According to HSE06 on r2SCAN+rVV10 geometries, tetragonal (P42/nmc) HfO2:Y with Y at a cation-site fraction of 6.25% and compensating V_O at an O-site fraction of 1.56% (in-plane lattice fixed to the polar phase's (111) plane at -3% biaxial strain, most stable orientation of this phase, one Hf30Y2O63 special quasirandom structure) (remark: not checked against measurements; the tetragonal cell is distorted, and is tetragonal only on average) has a computed band gap (counting any defect levels) of 5.45 eV.

According to HSE06 on r2SCAN+rVV10 geometries, perovskite SrZrO3 with 2 substitutional Gd_Sr and 1 V_Sr in 8 formula units (lowest-energy configuration found, zero stress, space group Pm) (remark: not checked against measurements; 4f levels left out) has a computed band gap of 5.45 eV.